First-principles data

According to DFT (PBEsol), orthorhombic intermetallic CuPdSn8 [C222] has a calculated E_gap of 0.00 eV. At the WC level, Cd replacing Au in tetragonal SrAuSi3 (strontium gold silicide) [I4mm] (under +0.75% of biaxial strain in the (001) plane (on the ordered crystal's own axes), 1 in 9) (remark: doubtful: it includes the strain energy of another functional's geometry) shows a substitutional energy of 1.28 eV. According to MACE-MPA-0 (machine-learned potential), the (10-10) surface plane of trigonal HfTi2N3 (hafnium titanium nitride) [P-3m1] (7.9 Å film) has a surface energy of 2.53 J m-2. At the DFT (r2SCAN) level, α-Tl shows a D(E) averaged from about 0.4 eV below to about 0.4 eV above EF of 0.413 states/eV per atom. According to PBE+D4, a 2D sheet of monoclinic Ga4TeSe2S [P2/m] (2 layers) has an IP of 5.18 eV. Experiment gives GaTe (C2/m) an ionisation energy of 4.95 eV. At the DFT-LDA level, a 2D sheet of α-GaTe (2 layers) shows an IP of 5.05 eV. At the PBE+D3 level, a (110) film of ZnSnSb2 (about 9 Å thick, with P for the outermost Sb) shows an electron affinity χ of 4.55 eV. According to rev-vdW-DF2, a 2D sheet of orthorhombic WMoSe4 (tungsten molybdenum selenide) [Pmmn] (2 layers) has an IP of 5.30 eV. According to r2SCAN+rVV10, a neutral native Pt interstitial in trigonal TaPtSe4 (tantalum platinum selenide) [P-3m1] (24-atom cell) has a D(E) averaged from about 0.4 eV below to about 0.4 eV above EF of 0.388 states/eV per atom. According to SevenNet-0 (machine-learned potential), InAlO3 [Cc] has a compression modulus of 85 GPa. According to DFT (PBEsol), Mo replacing Ti (site 1 of 3) in rhombohedral Ti3HfCN3 [R3m] (under +4.5% of biaxial strain in the (0001) plane, 1 in 12) has a D(E) averaged from about 0.4 eV below to about 0.4 eV above EF of 0.355 states/eV per atom. At the DFT (PBEsol) level, Zr substituting for W in WMo2 [P-3m1] (1 in 9) shows a D(E) averaged from about 0.4 eV below to about 0.4 eV above EF of 0.576 states/eV per atom. At the PET-OMat-S (machine-learned potential) level, Pd2GeSi [Pmc21] shows a cell volume per atom of 15.9 Å3/atom. At the DFT-LDA level, tetragonal Pb2TiVO6 (lead titanium vanadium oxide) [P4/mmm] shows a formation energy of -2.46 eV/atom. At the DFT (PBE) level, monoclinic Ga2InAlO6 (gallium indium aluminum oxide) [Cm] shows a calculated E_gap of 1.89 eV. At the MACE-MPA-0 (machine-learned potential) level, cubic Ag4SO [P-43m] shows a compression modulus of 54 GPa. According to PET-OMAD-S (machine-learned potential), triclinic In4AlAs3PSb [P1] has a cell volume per atom of 27.5 Å3/atom. At the PBE0 level, monoclinic Ga2PSb [C2] shows a calculated E_gap of 1.26 eV. According to DFT (PBE), a neutral N-site vacancy in tetragonal ZrN (zirconium nitride) [I4/mmm] (under -3% of biaxial strain in the (001) plane, 32-atom cell) has a mean outward displacement of first-shell atoms from the defect site of 0.026 Å and a largest host-atom relaxation distance of 0.066 Å. At the DFT (PBEsol) level, the (001) surface plane of tetragonal TiNbN2 (titanium niobium nitride) [I4_1/amd] (6.4 Å film) shows a work function Φ of 2.97 eV. According to DFT (PBEsol), rhombohedral InCu3O2 (indium copper oxide) [R-3m] has a D(E) averaged from about 0.4 eV below to about 0.4 eV above EF of 0.112 states/eV per atom. At the DFT-LDA level, the (100) surface plane of tetragonal intermetallic CoAuPb4 [I422] (6.9 Å film) shows a surface energy of 0.46 J m-2. According to PBE0@PBE, a sheet of CdSbSe3 [C2/m] (2 layers) (remark: doubtful: the cells may differ in a second way, such as a distortion that only some of them made, so their differences needn't come from the stated change) has an electron affinity χ of 5.15 eV. At the PBE0@PBE level, the (010) surface plane of monoclinic Al2GeSiO7 [Cm] (3.9 Å film) shows a calculated minimum direct band gap of 3.764 eV.